Cs₂SiCl₂F₄ in #139 by DFT-r2SCAN -> theoretical density 3.621 g/cm3, average nearest-neighbor distance ⟨dNN⟩ 2.177 Å, cell parameter a 6.944 Å, unit-cell edge length c 8.386 Å, average nearest-neighbor distance for fluorine atoms 1.685 Å, average nearest-neighbor distance for chlorine atoms 2.266 Å
Cd2SSe in R-3m, neutral H interstitial, 28-atom cell by DFT-r2SCAN -> largest host-atom relaxation distance 0.328 Å